We ran HSE06 on r2SCAN geometries on an O atom (bonded to 1 In and 2 Ga; 3.41 Å from the defect) at interstitial H (charge -1; as a hydroxyl; nearest metals Ga at 2.3 Å, Ga at 2.6 Å, In at 2.6 Å, Ga at 2.7 Å and In at 2.7 Å) in amorphous indium gallium oxide with an atomic In:Ga ratio of 1:1 (remark: such values missed their lab check; a learned potential made the glass; metals trap two of the electrons, and in HSE06 such forms are almost never as stable as charge +1; includes a lasting rearrangement of the glass) and found that its ¹⁷O quadrupole coupling C_Q (eQV_zz/h) is 6.03 MHz.
When Zn(C$_{2}$H$_{5}$)$_{2}$* on C$_{2}$H$_{5}$-precovered Mo(110), 3.6 C$_{2}$H$_{5}$ nm⁻² (simulation cell of 1.12 nm² in the surface plane) is calculated with r2SCAN+rVV10//rev-vdW-DF2 (remark: the same calculation in rev-vdW-DF2 missed its lab check on clean surfaces; the layer rearranges into a higher form than its reference, and a lower one may exist; an adsorbed state may be short-lived; it may split as it lands), the weakening of adsorption relative to the clean surface (positive if weaker) is 0.28 eV.
We ran HSE06 ΔSCF on r2SCAN+rVV10 geometries on an F atom (bonded to Si of the surface; one of 3 alike) of reacted NF3 (split into N (on Si) and 3 × F (on Si)) on Si(100)-(2×1), with one NH2 and one H on each dimer, and every NH2 on the same side of the row (coverage 0.85 per nm²) (remark: not checked against measurements; other products may be lower) and found that its F 1s core-level shift (CLS) from the line of F bound to N in gas-phase NF$_{3}$ is -4.66 eV.
We ran optB88-vdW//rev-vdW-DF2 on the reaction Ru(dmbd)(CO)3* → Ru(dmbd)(CO)2* + CO* on Al-terminated RuAl(100) precovered with 4.3 C2H5 per nm² (1.61 nm² cell, dmbd: 2,3-dimethylbutadiene) (remark: the same calculation in rev-vdW-DF2 missed its lab check on clean surfaces' barriers; the saddle has no imaginary mode on a rigid slab; it binds differently on the clean surface) and found that its transition-state destabilization relative to the clean surface, both energies referenced to the gas (positive = less stable) is 1.01 eV.
We ran r2SCAN on an H atom (of a hydroxyl; nearest O at 0.980 and 1.88 Å; its O has Ga at 1.82 Å (which has 4 O), Ga at 2.05 Å (6 O)) at interstitial H (charge -1; as a hydroxyl; nearest metals Ga at 2.3 Å, Ga at 2.6 Å, In at 2.7 Å, Ga at 2.8 Å and Ga at 3.1 Å) in amorphous indium gallium oxide with an atomic In:Ga ratio of 1:5 (remark: such values missed their lab check, which had only other elements; a learned potential made the glass; metals trap two of the electrons, and in HSE06 such forms are almost never as stable as charge +1) and found that its electric quadrupole coupling constant C_Q of the ²H nucleus is 0.248 MHz and its quadrupolar asymmetry parameter η$_{Q}$ is 0.04.
We ran HSE06 on r2SCAN geometries on an O atom (bonded to 1 Ga and 3 Zn at 1.87 to 2.07 Å) in amorphous Ga-Zn oxide (Ga:Zn = 1:1) (defect-free, quenched sample 7) (remark: such values missed their lab check; a learned potential made the glass) and found that its ¹⁷O quadrupole coupling C_Q (eQV_zz/h) is 3.22 MHz.
We ran r2SCAN on vacancy-mediated La diffusion in W (Im$\bar{3}$m) (on the W sublattice, in a pair with one W vacancy) (remark: not checked against measurements) and found that its E$_{m}$ (3D) is 3.07 eV and its energy of the highest solute–vacancy exchange transition state above the lowest-energy solute–vacancy pair is 3.07 eV.
We ran optB88-vdW//rev-vdW-DF2 on the reaction SiH3CH3* → CH3* + SiH3* on Si-terminated tetragonal MoSi2(112) precovered with 6.5 CH3 per nm² (simulation cell of 1.24 nm² in the surface plane) (remark: the same calculation in rev-vdW-DF2 missed its lab check on clean surfaces' barriers; the surface itself rearranges; the layer rearranges into a higher form than its reference, and a lower one may exist; the layer has a lower arrangement that the search missed; the barrier may be far too high, as the path may not begin at the reactant's lowest pose; counts from the reactant's rearranged layer; the top may be too high, as its layer is in a higher form than the reactant's; may include a further rebuilding of the surface) and found that its activation barrier for the back reaction starting from separately adsorbed products is 2.35 eV.
When the intermediate in the aqueous cleavage of the B-O bond of B(OH)2-OSi(OH)3 (a cluster model of borosilicate glass) by F⁻ (1 further explicit water, etchant at 1 mol/L, associative path; at this point: adduct) is calculated with ωB97M-V/SMD//B3LYP-D4, the Wiberg bond index (WBI) for the B-O bond to the departing group is 0.76, the charge of the central B in Knizia's intrinsic atomic orbital scheme is 0.94 e, the IAO partial charge of the leaving oxygen atom is -0.93 e and the B-F WBO (newly formed bond) is 0.68.
When the aqueous cleavage of the Si-N bond of Si(NH2)2(OH)-NHSiH3 (a cluster model of silicon nitride) by water (no further explicit waters, etchant at 1 mol/L, associative path) is calculated with ωB97M-V/SMD//B3LYP-D4 (remark: this method missed its lab check), the electronic energy change on forming the reactant complex from the isolated reactants is -20.3 kJ mol⁻¹, the ΔE$_{elec}$ of TS1 (Si–O formation, H transfer) vs. separated reactants is 61.1 kJ mol⁻¹, the E$_{elec}$ rel. to isolated reactants (INT, adduct) is -55.9 kJ mol⁻¹, the electronic energy of TS2 (Si-N bond cleavage and H transfer) relative to the separated reactants is 59.3 kJ mol⁻¹ and the electronic energy ΔE of the product complex referenced to the free reactants is -51.3 kJ mol⁻¹.
When the ligand transfer F* + SiCl(CH3)3 → Cl* + SiF(CH3)3, which hands Cl to a top Al atom (originally bonded to 6 F) on α-AlF3(01-12) at its sixfold site (1.92 nm² cell) is calculated with rev-vdW-DF2//r2SCAN+rVV10 (remark: r2SCAN+rVV10 missed its lab check on barriers; a higher saddle may lie on the way; a lower path may exist; the barrier may be largely the molecule's release from another site), the E(TS) − E(adsorbed state) is 1.86 eV, the TS energy relative to separated reactants is 0.89 eV and the reverse activation barrier relative to the adsorbed products is 1.41 eV.
We ran PBEsol ΔSCF on r2SCAN+rVV10 geometries on a surface Hf atom (bonded to 7 O, and to Cl of the adsorbate; 3.3 Å below the adsorbate-free surface's top heavy atom) beside intact adsorbed SiMeCl3 on HfO$_{2}$ (amorphous, 6.7 surface OH per nm²) (θ = 0.84 nm⁻²) (remark: its lab check passed, but had no case like this; one small patch, and a learned potential made the glass; its calibration, in a metal, may not carry over; at best metastable, as a reacted form is lower; a bond of the surface opens; less sure for a transition metal in a compound) and found that its Hf 4f7/2 core-level binding energy (CLBE, from the surface's pre-adsorption vacuum level, aligned to one measured peak) is 20.57 eV.
We ran HSE06 on an Al vacancy neighboring Hf incorporated on the Al sublattice in alpha-Al$_{2}$O$_{3}$ (charge +2, spin 2, about C1 symmetry, nucleus: O with 3 Al at 1.88 to 1.97 Å, with the most spin) (remark: the ground state is unsure) and found that its ¹⁷O principal hyperfine coupling constant (smallest in magnitude) is 17.0 MHz, its intermediate-magnitude principal value of the ¹⁷O hyperfine tensor is 18.1 MHz, its oxygen-17 hyperfine interaction tensor eigenvalue farthest from zero is -75.1 MHz and its core correction A$_{1c}$ to the ¹⁷O Fermi-contact hyperfine coupling is 26.4 MHz.
We ran PBEsol on an isolated V atom adsorbed on the basal plane of single-layer 1T-ZrS$_{2}$ (remark: the same calculation in r2SCAN+rVV10 missed its lab check on metal adatoms) and found that its E$_{ad}$, free-atom reference (negative for exothermic adsorption) is -4.927 eV.
When the reaction O-H* + Ta(NMe2)5 → O-Ta(NMe2)4* + HNMe2 (first ligand exchange) on hydroxyl-terminated β-Ga$_{2}$O$_{3}$(010), 5.8 terminal OH and 5.8 bridging OH per nm² (1.37 nm² slab cell) is calculated with r2SCAN+rVV10, the Bader net atomic charge on the reacting H atom, transition state is 0.57 e, the Bader net atomic charge on the reacting Ta atom, transition state is 2.73 e and the Bader net atomic charge on the reacting N atom, transition state is -1.20 e.
We ran LAK on r2SCAN geometries on an O atom (bonded to 2 In and 2 Zn; 2.67 Å from the defect) at interstitial H (charge -1; as H on metal; nearest metals Zn at 1.7 Å, In at 2.0 Å, Zn at 2.7 Å, In at 2.8 Å and Zn at 2.9 Å) in amorphous indium zinc oxide with an atomic In:Zn ratio of 1:2 (remark: such values missed their lab check; a learned potential made the glass; usually not the lowest form at this charge; includes a lasting rearrangement of the glass) and found that its ¹⁷O quadrupole coupling C_Q (eQV_zz/h) is -3.75 MHz.
When Ni_W + H adatom pair in a suspended 2H-WSe$_{2}$ monolayer is calculated with rev-vdW-DF2 (remark: not checked against measurements), the pairing energy (neutral defects, positive = bound) is 2.09 eV.
When the etch step (*O)3Si(CH3) + HCl(g) → (*O)3SiCl + CH4(g) (HCl replacing CH3) on α-cristobalite SiO2(101) with 4.9 single silanols per nm² (1.63 nm² cell) is calculated with transition-state theory on HSE06-D3(BJ)//r2SCAN+rVV10 with a CCSD(T) cluster correction (remark: r2SCAN+rVV10 missed its lab check on barriers), the log10(k/s⁻¹) for barrier crossing from the adsorbed state at 25 °C is -27.4, the log10(k/s⁻¹) for barrier crossing from the adsorbed state at 250 °C is -10.3 and the log10(k/s⁻¹) for barrier crossing from the adsorbed state at 600 °C is -1.2.
We ran B3LYP-D4/C-PCM on the transition state in the aqueous oxidation of the Ge-Ge bond of GeH2-Ge on an edge of a ten-atom cage cut from germanium and capped with H, as on a (100) face (a cluster model of germanium) by H2O2 (3 further explicit waters, etchant at 1 mol/L, one-step oxidation; at this point: 2 Ge-O bonds form, Ge-Ge breaks, O-O breaks and H transfer) and found that its Ge(central)–Ge(leaving) bond length is 2.615 Å, its magnitude of the imaginary wavenumber is 536 cm⁻¹, its interatomic distance r(Ge-O) for the developing bond is 2.384 Å and its angle of the bond being formed to the leaving-group bond is 57 °.
We ran r2SCAN+rVV10 on the reaction Mg(C5H5)2(g) → MgC5H5* + C5H5* (dissociative adsorption; MgC5H5 goes to the Ga atom and C5H5 to the As atom) at two top atoms that face each other across a trough (bare Ga and bare As) on clean GaAs(110) (1.35 nm² cell) (remark: not checked against measurements) and found that its adsorption energy prior to reaction, negative for binding is -0.91 eV and its reaction energy from separated reactants to product is 0.95 eV.
We ran PBEsol on HSE06 geometries on a C vacancy neighboring vanadium incorporated on the Si sublattice in 4H-SiC (4H polytype, 0 charge state, spin-1/2, both on h sites (C and Si), roughly Cs symmetry) and found that its summed spin population Σρ(C) is 0.07 electrons, its summed spin population Σρ(Si) is 0.10 electrons and its summed spin population Σρ(V) is 0.84 electrons.
When the gas-phase abstraction RhH(PF3)4 + H → Rh(PF3)4 + H2 is calculated with r2SCAN-D4//ωB97X-D3(BJ) (remark: the same calculation in ωB97M-V missed its lab check on transition metals' reaction enthalpies), the molar reaction enthalpy Δ$_{r}$H at T = 298 K is -114.4 kJ mol⁻¹.
We ran HSE06 on Re incorporated on the Ti sublattice in tetragonal SrTiO$_{3}$ (charge +2, spin 1/2, about C1 symmetry, nucleus: O with 1 Re at 1.85 Å, 1 Ti at 2.16 Å and 2 Sr at 2.71 to 2.75 Å, 1.85 Å from the atom with the most spin) (remark: some of the distortion may be the host's own) and found that its ¹⁷O isotropic hyperfine coupling constant is 2.01 MHz, its anisotropic part b of the ¹⁷O hyperfine interaction (A∥ = a$_{iso}$ + 2b) is -1.78 MHz, its e²qQ/h for ¹⁷O is -0.95 MHz, its electric field gradient asymmetry parameter is 0.03, its Voronoi spin population of the atom is -0.016 electrons and its atomic p spin population ρ$_{p}$ (PAW sphere) is -0.019 electrons.
We ran PBEsol on Ta-vacancy-assisted migration of Ta-site Zr in Ta (Im$\bar{3}$m) (path: the lowest for long-range travel) (remark: this method missed its lab check) and found that its pressure derivative of the migration barrier, dE_m/dP is 0.6 Å³, its rate of change of the diffusion barrier with equibiaxial tensile strain in the (110) plane, lowest value over orientations is -35 meV/%, its biaxial strain sensitivity of the activation energy for migration, (110) plane, tension positive, signed maximum over orientations is 38 meV/%, its min. dE_m/dε over orientations (uniaxial stress ∥ [100], tensile ε > 0) is -8 meV/% and its maximum strain derivative of the migration barrier over orientations, uniaxial stress along [100] (tensile strain positive) is 9 meV/%.
When O incorporated on the N sublattice neighboring Be incorporated on the Ga sublattice in wurtzite GaN (defect charge of 0) is calculated with r2SCAN, the avg. Bader charge (3 N sites, 2.3 Å from defect center) is -1.77 e, the avg. Bader charge (2 Ga sites, 2.5 Å from defect center) is 1.66 e, the Bader partial charge q on one gallium atom lying 2.6 Å from the defect center is 1.66 e, the Bader partial charge q on one gallium atom lying 3.2 Å from the defect center is 1.61 e, the avg. Bader charge (3 Ga sites, 3.9 Å from defect center) is 1.60 e and the avg. Bader charge (4 N sites, 4.1 Å from defect center) is -1.61 e.
We ran RPBE//rev-vdW-DF2 on the reaction AlH(CH3)2* → AlH(CH3)* + CH3* on Al-terminated Al3Ta(110) precovered with 17.9 Ta per nm² (1.4 nm² cell) (remark: the barrier may be too high, as the path starts above the reactants' lowest state; further bonds break past the saddle) and found that its TS energy vs. gas-phase reactant is -2.35 eV and its transition-state destabilization relative to the clean surface, both energies referenced to the gas (positive = less stable) is -1.83 eV.
When a surface Ta atom (bonded to 3 N, and to N and Si of the adsorbate; 0.1 Å above the adsorbate-free surface's top heavy atom) beside reacted SiMe2(NMe2)2 (split into C4H12NSi (on Ta) and C2H6N (on Ta)) on bare θ-TaN(0001), ending in Ta (θ = 1.12 nm⁻²) is calculated with PBEsol ΔSCF on r2SCAN+rVV10 geometries (remark: its lab check passed, but had no case like this; the surface is metastable, as it has a lower form; its calibration, in a metal, may not carry over; other products may be lower), the Ta 4f7/2 binding energy (referenced to the Fermi level, calibrated to one measured line) is 22.75 eV.
We ran LAK ΔSCF on r2SCAN geometries on a Ga atom (neighbours O at 1.79, 1.86 and 1.90 Å; H at 1.59 Å; nearest metal Zn at 3.00 Å; 1.59 Å from the defect) at an O vacancy holding one H (charge -1; as H on metal; the missing O was bonded to 1 Ga and 3 Zn; nearest metals Ga at 1.7 Å, Zn at 1.8 Å, Zn at 2.3 Å, Zn at 2.6 Å and Zn at 3.1 Å) in amorphous gallium zinc oxide with an atomic Ga:Zn ratio of 1:5 (remark: not checked against measurements; a learned potential made the glass; it may ionize in a larger cell; metals trap two of the electrons, and in HSE06 such forms are almost never as stable as charge +1; without the cell's charged background, about 0.2 eV higher per unit of positive charge) and found that its ΔE$_{B}$(Ga 2p) with respect to the pristine-film Ga average is -0.14 eV.
We ran LC-ωPBE-D3(BJ)/SMD//B3LYP-D4 on the hydrolysis of the Si-P bond of SiF$_{3}$-PH$_{2}$ (a cluster model of phosphorus-doped silicon) in aqueous solution (3 additional explicit water molecules, pure water, associative mechanism) (remark: this method missed its lab check; in ωB97M-V/SMD it lies below a neighboring minimum, so is no barrier from that side) and found that its free energy of the hydrogen-transfer transition state TS2 with respect to the isolated reactants at 25 °C is 5.9 kJ mol⁻¹.
We ran PBEsol ΔSCF on r2SCAN+rVV10 geometries on an F atom (bonded to C, and to Ti of the surface) of intact adsorbed hexafluoroacetylacetone (enol) on pristine (101) facet of anatase TiO$_{2}$ (θ = 0.86 nm⁻²) (remark: its lab check passed, but had no case like this; at best metastable, as a reacted form is lower) and found that its F 1s core-level binding energy (CLBE, from the surface's pre-adsorption vacuum level, aligned to one measured peak) is 692.77 eV.
When a H interstitial neighboring C incorporated on the B sublattice in c-BN (charge +1, spin 1/2, about C3v symmetry, nucleus: N with 1 C at 1.44 Å and 3 B at 1.57 to 1.62 Å, 1.44 Å from the atom with the most spin, mean of 3 alike) is calculated with r2SCAN on HSE06 geometries, the ¹⁴N quadrupole coupling constant e²qQ/h is 2.79 MHz and the Voronoi spin population of the atom is 0.021 electrons.
When the RuO$_{2}$/o-Hf$_{0.5}$Zr$_{0.5}$O$_{2}$/RuO$_{2}$ stack in short circuit ((001)-oriented Pca2_1 film, O-terminated (100) electrodes) (8 cation planes thick, ordered alloy, rutile RuO2 strained to fit the film, abrupt single-domain model, polarization counted from cubic fluorite, with 1/2 H added for each outermost cation at its top interface, polarized toward the top interface) is calculated with r2SCAN+rVV10 (remark: not checked against measurements), the mean out-of-plane polar cation–anion displacement δ$_{z}$ in the bulk crystal is 0.29 Å.